Formula & Space group & Case & Theory & Remark & Result \\
\hline
tetragonal NbSiSb & No. 129 & - & BLYP & - & mean atomic volume 19.7 Å³ per atom \\
monoclinic Ag$_{2}$Sr$_{2}$Se$_{3}$ & No. 12 & - & SevenNet-0 (machine-learned potential) & - & θ$_{D}$ from the mean sound velocity 181.1 K \\
monoclinic HgZnMgO$_{3}$ & No. 10 & +2% uniaxial strain along [001], other dimensions held & PBEsol & - & calculated lowest direct bandgap 0.909 eV \\
monoclinic SnIn$_{4}$ & No. 12 & +1.5% biaxial strain in the (001) plane & r2SCAN & - & (001) out-of-plane strain -1.025 % \\
tetragonal InNbMg$_{2}$ & No. 123 & - & HSE06 & - & electronic DOS in a window of about ±0.2 eV centered on the Fermi energy 0.293 states/eV per atom; ⟨v$_{F}$⟩ 5.035 10⁵ m/s; G$_{Hill}$ 59.97 GPa; isotropic Young's modulus in the Voigt–Reuss–Hill (VRH) scheme 145.5 GPa; second-order elastic constant C$_{11}$ 152.6 GPa; second-order elastic constant C$_{12}$ 67.53 GPa \\
LiLaO2 & R-3m & - & HSE06 & - & calculated lowest direct bandgap 4.858 eV \\
ZnHg2O3 & Cc & - & PBEsol & - & G$_{Hill}$ 19.27 GPa; isotropic Young's modulus in the Voigt–Reuss–Hill (VRH) scheme 54.18 GPa; frequency of the highest optical mode at Γ in the computed cell 543.6 cm^-1; ν$_{H}$ 0.406; aggregate compressional wave velocity V$_{P}$ 3.576 km s⁻¹; shear sound speed (polycrystalline) 1.425 km s⁻¹ \\
trigonal Pt$_{2}$Sc$_{3}$ & No. 164 & - & PET-OMat-S (machine-learned potential) & - & formation energy -1.06 eV/atom \\
hexagonal Ga$_{2}$Ag$_{3}$Dy & No. 191 & on the lattice of DyCu3Ga2 & HSE06 & - & calculated energy gap 0.00 eV \\
trigonal MgPb$_{2}$S$_{3}$ & No. 164 & - & mBEEF & - & CBM effective mass 0.33 m0 \\
tetragonal HfCu$_{4}$Te$_{4}$ & No. 121 & - & PBEsol & - & second-order elastic constant C$_{13}$ 47.97 GPa; second-order elastic constant C$_{33}$ 100.7 GPa; second-order elastic constant C$_{44}$ 33.15 GPa; ν$_{H}$ 0.294; aggregate compressional wave velocity V$_{P}$ 3.717 km s⁻¹; shear sound speed (polycrystalline) 2.008 km s⁻¹ \\
CdMg4S4Se & I-4m2 & - & MS2 & doubtful & direction-averaged hole mass m$_{h}$ (harmonic mean) 0.676 m0 \\
tetragonal VLaO$_{4}$ & No. 88 & at 1.5 GPa & r2SCANh+SOC & - & calculated lowest direct bandgap 4.502 eV \\
half-Heusler CoTiSb & - & -3% uniaxial strain along [110] & optB88-vdW & - & calculated lowest direct bandgap 1.586 eV \\
tetragonal Al$_{4}$P$_{3}$As & No. 115 & -1.6% uniaxial strain along [100] & GFN1-xTB (tight binding) & - & energy relative to the unstrained structure 1.707 meV/atom; uniaxial normal stress (compression negative) -1.616 GPa \\
trigonal BiSnIn$_{2}$Cu & No. 156 & - & PBEsol & - & mean atomic volume 25.0 Å³ per atom \\